| crystal | case | theory | remark | result |
|---|---|---|---|---|
| h-BN-like ZnS with 16.7% Mg substitution on the cation sublattice, layers constrained to be planar | cell and ions relaxed to zero stress, single Zn40Mg8S48 SQS cell | r2SCAN | not checked against measurements | lattice constant a 3.995 Å; lattice constant c 5.823 Å |
| layered hexagonal (held flat) AlN with Li on 12.5% of the cation sites and P on 12.5% of the cation sites | stress-free, one quasi-random Al36Li6P6N48 cell | LDA | not checked against measurements | lattice constant a 3.274 Å; lattice constant c 4.064 Å |
| perovskite CaTiO3:Sr,Zr (1 Sr_Ca + 1 Zr_Ti per 8 f.u.) | single stress-free SQS cell, P1, axes apc ≤ bpc ≤ cpc | PBEsol | not checked against measurements | lattice constant a 3.834 Å; lattice constant b 3.846 Å; lattice constant c 3.853 Å; volume per formula unit 56.80 Å³ |
| B1 MgO in which 1 Mg atoms are replaced by Nb and 3 more by Li, in 16 formula units | lowest arrangement found, stress-free, space group Fmm2, pseudocubic axes a ≤ b ≤ c | LDA | not checked against measurements | lattice constant a 4.147 Å; lattice constant b 4.186 Å; lattice constant c 4.186 Å; volume per formula unit 18.17 Å³; largest deviation of a cell angle from 90° 0.1 degrees |